Simulation summary

A Ni substitutional on Y (Ni_Y) in cubic Y2O3 (space group Ia-3) (charge -2, spin 1/2, on the Y site with 6 O at a mean 2.28 Å, about C1 symmetry, nucleus: Y with 6 O at 2.21 to 2.35 Å, 3.21 Å from the atom with the most spin) was studied in PBEsol on HSE06 geometries (remark: hardly checked against measurements for such a metal; the isotropic part lacks core polarization), where its isotropic part of the ⁸⁹Y hyperfine tensor equals 1.96 MHz and its Y-89 axial HFCC b (A∥ = a_iso + 2b) equals 0.17 MHz.